compound & functional & ΔH$_{rxn}$ at 298 K [kJ mol⁻¹] & ΔS$_{reaction}$ (T = 298 K, P = 1 bar) [J/(mol K)] \\
\hline
gas-phase reaction SiI3OCH(CH2N(CH3)2)(CH3) → SiI2OCH(CH2N(CH3)2)(CH3) + I & PBE0-D3(BJ) & 245.1 & 134 \\